DFT results

SevenNet-l3i5 (machine-learned potential) predicts that Al2NiRh in Pmma has a lowest optical phonon frequency at Γ (imaginary shown as negative) of 62.63 1/cm.

EAM (force field) predicts that Al2Zr5 in C2/m (pressure: 6 GPa) has a lowest optical phonon frequency at Γ (imaginary shown as negative) of 80.01 1/cm.